formula & symmetry & system & theory & remark & result \\
\hline
Ta2MoCo9 & P-3m1 & (0001) surface, 6.2 Å film & r²SCAN+rVV10 & - & density of states within about 0.2 eV of the Fermi energy 0.790 states/eV per atom; spin polarisation near the Fermi level -39.34 %; largest atomic spin magnetic moment 1.363 μ_B \\
(110)-oriented tetragonal ScPt2In surface & P4/mmm & 7.3 Å thick film & DFT-HSE06 & - & density of states within about 0.2 eV of the Fermi energy 0.287 states/eV per atom \\
(101)-oriented tetragonal AuAgIn4 surface & P4/mmm & 7.6 Å thick film & DFT-PBEsol & - & density of states within about 0.2 eV of the Fermi energy 0.477 states/eV per atom \\
(100)-oriented orthorhombic Y4ZnGa3 surface & Imm2 & 4.0 Å thick film & BEEF-vdW & - & density of states within about 0.2 eV of the Fermi energy 1.063 states/eV per atom \\
Au2Ag & Cmcm & (100) surface, 10.2 Å film & DFT-PBEsol & - & density of states within about 0.2 eV of the Fermi energy 0.281 states/eV per atom \\
(001)-oriented orthorhombic CaRhSn2 surface & Cmcm & 14.9 Å thick film & r²SCAN+SOC & doubtful & density of states within about 0.2 eV of the Fermi energy 0.415 states/eV per atom \\
MgPd6Zn5 & Cmmm & (010) surface, 12.3 Å film & DFT-r2SCAN & - & density of states within about 0.2 eV of the Fermi energy 0.392 states/eV per atom \\
Ir2Sn3 & C2/c & (110) surface, 10.3 Å film & DFT-PBEsol & - & density of states within about 0.2 eV of the Fermi energy 0.536 states/eV per atom \\
(100)-oriented orthorhombic UMoC2 surface & Pnma & 11.2 Å thick film & PBEsol+D3(BJ)-ATM+SOC & - & density of states within about 0.2 eV of the Fermi energy 1.329 states/eV per atom \\
YCo2BGe & - & slab cut parallel to the (100) plane, roughly 7 angstroms thick, using the ordered phase's crystallographic axes, outermost cobalt atoms replaced by platinum & BLYP & - & density of states within about 0.2 eV of the Fermi energy 0.529 states/eV per atom \\
(110)-oriented orthorhombic LaNi3Zn2 surface & Cmcm & 18.4 Å thick film & DFT-HSE06 & - & density of states within about 0.2 eV of the Fermi energy 0.376 states/eV per atom \\
Pt4Ni4Ga & I4/mmm & - & r²SCAN-L & - & density of states within about 0.2 eV of the Fermi energy 0.935 states/eV per atom; spin polarisation near the Fermi level -32.87 %; largest atomic spin magnetic moment 0.554 μ_B \\
Fe3Pt2Pd & - & slab cut parallel to the (101) plane, ~10 Å slab cut parallel to {301} of the tetragonal parent structure, with Ag occupying the outermost Pt sites & DFT-r2SCAN & - & density of states within about 0.2 eV of the Fermi energy 0.584 states/eV per atom; spin polarisation near the Fermi level -49.22 %; largest atomic spin magnetic moment 3.293 μ_B \\
(10-10)-oriented rhombohedral Y4PdZn2Al surface & R-3m & 5.7 Å thick film & DFT-PBEsol & - & density of states within about 0.2 eV of the Fermi energy 0.791 states/eV per atom \\
(11-20)-oriented hexagonal Mn2Co2SiGe surface & P-6m2 & 6.0 Å thick film & DFT-r2SCAN & - & density of states within about 0.2 eV of the Fermi energy 0.706 states/eV per atom; spin polarisation near the Fermi level -22.27 %; largest atomic spin magnetic moment 3.536 μ_B \\
Mn2Fe2Co & R-3m & - & DFT-PBEsol & - & density of states within about 0.2 eV of the Fermi energy 1.491 states/eV per atom; Voigt–Reuss–Hill shear modulus 168.9 GPa; Young's modulus E in the Hill approximation 428.3 GPa; elastic modulus C11 583.2 GPa; elastic modulus C12 196.1 GPa; elastic modulus C13 146.7 GPa \\
(11-20)-oriented trigonal Ta3MoGa2C2 surface & P3m1 & 7.7 Å thick film & vdW-DF3-opt1 & - & density of states within about 0.2 eV of the Fermi energy 0.654 states/eV per atom \\
PtSTe & P21/m & (001) surface, 13.4 Å film & HSE12+SOC & - & density of states within about 0.2 eV of the Fermi energy 0.177 states/eV per atom \\
SrLaCoH6 & F-43m & (110) surface, 5.1 Å film & DFT (LDA) & - & density of states within about 0.2 eV of the Fermi energy 0.412 states/eV per atom; spin polarisation near the Fermi level 13.77 %; largest atomic spin magnetic moment 0.064 μ_B \\
(11-20)-oriented rhombohedral Hf2TiNbN4 surface & R3m & 6.2 Å thick film & r²SCAN+D3(BJ) & - & density of states within about 0.2 eV of the Fermi energy 0.396 states/eV per atom \\
(100)-oriented orthorhombic YB surface & Cmcm & 5.3 Å thick film & DFT (LDA) & - & density of states within about 0.2 eV of the Fermi energy 0.787 states/eV per atom \\
(10-11)-oriented rhombohedral Co7Pt6 surface & R-3m & 4.0 Å thick film & PBEsol+SOC & - & density of states within about 0.2 eV of the Fermi energy 1.198 states/eV per atom; largest atomic spin magnetic moment 1.976 μ_B; maximum on-site orbital magnetic moment (absolute value) 0.142 μ_B \\
VHf2NbC4 & C2/m & (010) surface, 7.9 Å film & optB88-vdW & - & density of states within about 0.2 eV of the Fermi energy 0.296 states/eV per atom \\
(101)-oriented tetragonal La2Ni2Ag surface & P4/mbm & 11.8 Å thick film & DFT-HSE06 & - & density of states within about 0.2 eV of the Fermi energy 0.561 states/eV per atom \\
(11-20)-oriented hexagonal LuAuSi surface & P-6m2 & 6.4 Å thick film & BEEF-vdW & doubtful & density of states within about 0.2 eV of the Fermi energy 0.373 states/eV per atom \\
tetragonal SrPd2ZnAl & I-4m2 & - & OFR2 & - & density of states within about 0.2 eV of the Fermi energy 0.433 states/eV per atom \\
Hf2TiNi2 & Immm & (001) surface, 4.2 Å film & DFT-HSE06 & - & density of states within about 0.2 eV of the Fermi energy 0.750 states/eV per atom \\
(110)-oriented tetragonal ScTi2Fe3 surface & P4/mmm & 12.5 Å thick film & DFT-r2SCAN & doubtful & density of states within about 0.2 eV of the Fermi energy 0.733 states/eV per atom; spin polarisation near the Fermi level -45.35 %; largest atomic spin magnetic moment 2.560 μ_B \\
KZrTe2 & - & slab cut parallel to the (11-20) plane, roughly 8 angstroms thick, using the ordered phase's crystallographic axes, outermost potassium atoms replaced by rubidium & DFT-PBEsol & - & density of states within about 0.2 eV of the Fermi energy 0.579 states/eV per atom \\
ScPd2Sn & - & slab cut parallel to the (10-10) plane, roughly 12 angstroms thick, using the ordered phase's crystallographic axes, outermost palladium atoms replaced by nickel & DFT-HSE06 & - & density of states within about 0.2 eV of the Fermi energy 0.382 states/eV per atom \\
TiNb7 & I4/mmm & - & r²SCAN+SOC & - & density of states within about 0.2 eV of the Fermi energy 1.563 states/eV per atom \\
(101)-oriented tetragonal TiNb2Ga2 surface & P4/mbm & 12.4 Å thick film & optB88-vdW & - & density of states within about 0.2 eV of the Fermi energy 0.820 states/eV per atom \\